Calculated properties

| compound | space group | case | method | result |
|---|---|---|---|---|
| tetragonal ordered Sr$_{2}$AlTa$_{0.5}$Nb$_{0.5}$O$_{6}$ | I4/mmm, #139 | - | GGA-PBE | Voigt–Reuss–Hill shear modulus 108.0 GPa; VRH Young's modulus 265.9 GPa; single-crystal elastic constant C11 326.3 GPa; single-crystal elastic constant C12 100.6 GPa; single-crystal elastic constant C13 95.22 GPa |
| tetragonal Sn$_{3}$CuO$_{4}$ | P4mm, #99 | -1.6% biaxial strain parallel to (100) | PBE+D3(BJ) | electronic DOS in a window of about ±0.2 eV centered on the Fermi energy 0.216 states/eV per atom; spin polarization near the Fermi level -1.81 %; highest spin moment of any atom 0.450 Bohr magnetons; strain energy 3.512 meV per atom; average in-plane stress (σ$_{xx}$ + σ$_{yy}$)/2 (tensile > 0) -1.859 GPa |